Formula & Symmetry & Case & Method & Remark & ΔE$_{f}$ [eV] \\
\hline
platinum aluminum oxide (PtAlO$_{4}$) & I4$_{1}$md & v$_{Pt}^{0}$, 24-atom cell, from the pure elements & MS-PBEl & doubtful: it includes the strain energy of another functional's geometry & 7.69 \\
hafnium titanium indium nitride (HfTiInN) & P$\bar{3}$m1 & Hf$_{Ti}^{0}$, 32-atom cell, from the pure elements & r2SCAN meta-GGA & - & 0.21 \\
Nb-Cr-Ir compound Nb$_{2}$CrIr$_{9}$ & P4/mmm & v$_{Ir}^{0}$ (site 4 of 4), 48-atom cell, from the pure elements & SevenNet-l3i5 (machine-learned potential) & - & 2.54 \\
MoTiSe$_{3}$Te & P3m1 & Te$_{Ti}^{0}$, 24-atom cell, from the pure elements & r2SCAN+D3(BJ) & - & 4.77 \\
tin silicide (SnSi$_{5}$) & Cmc2$_{1}$ & Li$_{i}^{0}$, 36-atom cell, Sn-rich & r2SCAN+SOC & doubtful: it includes the strain energy of another functional's geometry & -0.11 \\
In3Ga5Sb8 & P3m1 & neutral In vacancy (site 3 of 3), 48-atom cell, from the pure elements & DFT-LDA & doubtful: it includes the strain energy of another functional's geometry & 2.17 \\
CuRaB$_{2}$O$_{5}$ & C2 & v$_{B}^{0}$, 27-atom cell, from the pure elements & r2SCAN meta-GGA & - & 9.34 \\
La-Sc-Zn compound LaScZn$_{2}$ & P4/mmm & Zn$_{i}^{0}$, 32-atom cell, from the pure elements & r2SCAN meta-GGA & - & 1.50 \\
Ge$_{5}$Si$_{4}$C & Imm2 & v$_{Si}^{0}$ (site 2 of 4), 50-atom cell, from the pure elements & DFT-LDA & doubtful: it includes the strain energy of another functional's geometry & 2.82 \\
Ti4AlGeC2 & P-6m2 & neutral Al vacancy, 32-atom cell, from the pure elements & r2SCAN meta-GGA & - & 3.15 \\
MgCd6Se3Te4 & R3m & neutral Te vacancy (site 1 of 4), 42-atom cell, from the pure elements & DFT-LDA & doubtful: it includes the strain energy of another functional's geometry & 3.10 \\
Sc-Zr-Ga compound Sc$_{3}$ZrGa$_{12}$ & P4/mmm & v$_{Ga}^{0}$ (site 3 of 5), 32-atom cell, from the pure elements & DFT (PBEsol) & - & 0.86 \\
TaS$_{2}$H & R3m & v$_{Ta}^{0}$, 28-atom cell, from the pure elements & DFT-LDA & doubtful: it includes the strain energy of another functional's geometry & 9.44 \\
zirconium palladium antimonide (ZrPdSb) & Pnma & Zr$_{Pd}^{0}$, 24-atom cell, from the pure elements & r2SCAN+SOC & doubtful: it includes the strain energy of another functional's geometry & 1.19 \\
Cr5Ir & P4/mmm & neutral Ir vacancy, 24-atom cell, Cr-rich & DFT (PBEsol) & doubtful & 2.28 \\
Mg-Rh-Pd-Ga compound MgRhPdGa & F$\bar{4}$3m & v$_{Pd}^{0}$, 32-atom cell, from the pure elements & HSE06 hybrid DFT & doubtful: it includes the strain energy of another functional's geometry & 1.74 \\
Au-Cu-In-Sn compound Au$_{2}$Cu$_{3}$InSn$_{6}$ & R$\bar{3}$ & In$_{Au}^{0}$, 24-atom cell, from the pure elements & optPBE-vdW & doubtful: it includes the strain energy of another functional's geometry & 0.93 \\
CaCuSn & P31m & neutral Sn vacancy, 27-atom cell, from the pure elements & DFT (PBEsol) & - & 2.02 \\
TiW6 & R-3m & neutral W vacancy (next to 3 Ti and 11 W), 28-atom cell, Ti-rich & DFT (PBEsol) & - & 4.75 \\
Hf4TiCN4 & I4/m & neutral Hf vacancy, 30-atom cell, from the pure elements & SevenNet-0 (machine-learned potential) & - & 3.20 \\
Ga$_{7}$P$_{6}$As & R3 & v$_{Ga}^{0}$ (site 1 of 3), 28-atom cell, from the pure elements & DFT (PBEsol) & doubtful & 4.35 \\
ordered Cd$_{0.4}$Hg$_{0.2}$Zn$_{0.4}$Te & Cm & v$_{Cd}^{0}$ (site 2 of 2), 30-atom cell, from the pure elements & HSE06 hybrid DFT & doubtful: it includes the strain energy of another functional's geometry & 2.97 \\
Mg2Pd4AuBi & R-3m & neutral Mg-on-Bi antisite, 32-atom cell, from the pure elements & PET-OMat-S (machine-learned potential) & - & -0.99 \\
ordered Hf$_{0.5}$Zr$_{0.5}$As$_{0.5}$P$_{0.5}$ & R3m & N$_{i}^{0}$, 28-atom cell, from the pure elements & r2SCAN meta-GGA & doubtful: two programs disagree under PBEsol & 0.58 \\
Sc$_{3}$SiSe$_{2}$ & C2/c & v$_{Sc}^{0}$ (site 2 of 2), 36-atom cell, from the pure elements & r2SCAN+D3(BJ)-ATM & doubtful: it includes the strain energy of another functional's geometry & 3.03 \\
magnesium iron tantalum oxide (Mg$_{2}$FeTaO$_{6}$) & R3 & v$_{O}^{0}$ (site 1 of 2), 40-atom cell, from the pure elements & r2SCAN+rVV10 & not the ground state & 5.77 \\
rhodium palladium selenide (Rh$_{5}$PdSe$_{8}$) & I$\bar{4}$m2 & v$_{Rh}^{0}$ (4-fold site), 28-atom cell, from the pure elements & r2SCAN meta-GGA & - & 0.69 \\
Ga5AlN6 & C222 & neutral N interstitial, 24-atom cell, from the pure elements & DFT-LDA & doubtful: it includes the strain energy of another functional's geometry & 4.61 \\
Sc6IrO12 & R-3 & neutral Ir interstitial, 38-atom cell, from the pure elements & HSE06 hybrid DFT & doubtful: it includes the strain energy of another functional's geometry & 0.75 \\
Ca-Pt-Al compound Ca$_{2}$PtAl$_{3}$ & R$\bar{3}$m & C$_{i}^{0}$, 24-atom cell, from the pure elements & rev-vdW-DF2 & doubtful: it includes the strain energy of another functional's geometry & 2.12 \\
zirconium tantalum platinum selenide (ZrTa$_{2}$Pt$_{2}$Se$_{10}$) & P3m1 & Cu$_{i}^{0}$, 45-atom cell, from the pure elements & vdW-DF2 & doubtful: it includes the strain energy of another functional's geometry & 1.05 \\
ordered Ge$_{0.75}$Si$_{0.25}$ & P2$_{1}$/m & v$_{Si}^{0}$, under +2% of biaxial strain in the (001) plane ({10-10} on the underlying hexagonal axes), 32-atom cell, Ge-rich & MACE-MPA-0 (machine-learned potential) & doubtful: a label or description may not fit the structure that was computed & 2.16 \\